Simulation summary

| crystal | symmetry | system | method | result | observed |
|---|---|---|---|---|---|
| Ga₂Ru₅Hf₂(191) | Cmcm, orthorhombic | - | RPBE | RPBE adsorption energy of N -0.89 eV | - |
| Sr3SnO | P63/mmc | (11-21) surface | r2SCAN | surface energy 0.79 J/m^2 | - |
| OsBeSi | P3112 | (11-21) surface | r2SCAN | surface energy 2.51 J/m^2 | - |
| KCu5Si3 | Cmcm | - | PBEsol | mean atomic volume 15.3 A^3/atom | - |
| Li16Zn8Al16Se37S2 | P1 | (100) surface | r2SCAN+rVV10 | surface energy 0.74 J/m^2 | - |
| MoZrSc₂N₄(101̄) | P1̄, triclinic | - | r2SCAN | WF 2.34 eV | - |
| Cu₂SrSi₂ | I4/mmm, tetragonal | - | PBEsol | heat of formation -0.40 eV/atom | - |
| Co₂Fe₃ | R3̄m, rhombohedral | - | r2SCAN | max. atomic moment 3.00 μB; J_s 2.47 T; magnitude of the spin polarisation of the Fermi-level density of states 37 %; min(E_non-FM) − E_FM 231 meV per magnetic atom | Co0.4Fe0.6 (alloy): saturation magnetisation 2.45 T (film, electrodeposited with boron reducer, as deposited) |